DFT results

When the point defect Cᵢ in Si (charge -1, spin 1/2, about Cs symmetry, nucleus: Si with 1 C at 1.80 Å and 3 Si at 2.33 to 2.44 Å, 3.02 Å from the atom with the most spin) is calculated with r²SCAN on HSE06 geometries (remark: the isotropic part lacks core polarization), the isotropic hyperfine interaction with the ²⁹Si nucleus is -69.7 MHz and the axial component b of the ²⁹Si hyperfine tensor (A∥ = a + 2b) is -1.15 MHz.